{"compound": "Y2IrPdGa4", "space_group": "Amm2", "method": "r²SCAN", "Y 4d projected DOS at the Fermi level (states/eV per Y atom)": 0.69, "Ir 5d projected DOS at the Fermi level (states/eV per Ir atom)": 0.51, "Pd 4d projected DOS at the Fermi level (states/eV per Pd atom)": 0.18, "Ga 4s projected DOS at the Fermi level (states/eV per Ga atom)": 0.035, "Ga 4p projected DOS at the Fermi level (states/eV per Ga atom)": 0.35}
{"compound": "B3 O9 Sr3 Y1", "space_group": "R-3", "method": "r²SCAN shifted to the HSE06 gap", "ordinary refractive index at 589 nm": 1.72, "real part of the refractive index for E ∥ c at 589 nm": 1.74}
{"compound": "Nb4 Ta4 Ti1", "space_group": "I4/mmm", "method": "r²SCAN", "volume [Å3/atom]": 17.9}
{"compound": "Mo3 N1 Sn1", "space_group": "Pm-3m", "method": "r²SCAN", "bare conduction-electron plasma energy Ep [eV]": 4.47, "lowest plasmon frequency [eV]": 19.59, "negative of the ratio of the real to the imaginary part of the permittivity at 633 nm": 0.26, "αs (opaque sample) [%]": 35, "light transmittance τv of a 10 nm layer [%]": 16, "absorptive part ε2 of the interband dielectric function averaged from 800 to 2500 nm": 51}
{"compound": "Cu2 F8 Gd1 Na1", "space_group": "I422", "method": "HSE06", "theoretical Eg [eV]": 5.26}
{"compound": "Pt7 Sc3 Si4", "space_group": "C2/m", "method": "r²SCAN", "E_f [eV atom⁻¹]": -1.12}
{"compound": "Ga1 Mg2 Zr1", "space_group": "P4/mmm", "method": "r²SCAN", "L* value": 76, "a* coordinate in CIELAB color space": 1, "CIELAB b*": 2, "colour coordinate C* (CIELAB)": 2}
{"compound": "Cl6 Co1 K1 Ru1", "space_group": "C2", "method": "r²SCAN+U+rVV10", "magnetization M [Bohr magnetons per atom]": 0.00}